Computed values

| formula | space group | system | theory | remark | isotropic hyperfine coupling constant a_iso for ¹¹⁵In [MHz] | axial hyperfine parameter b for indium-115 (with A∥ = a + 2b) [MHz] |
|---|---|---|---|---|---|---|
| ZnGaInO4 | #10 | Ga_i center, Ga and Zn ordered in rows, charge +2, spin 1/2, about Cs symmetry, nucleus: In with 4 O at 2.07 to 2.12 Å, 2 Ga at 2.47 to 2.92 Å and 2 Zn at 2.89 Å, part of the defect and with the most spin | HSE | this charge is never the stable one; the isotropic part lacks core polarization | 3657 | 81.7 |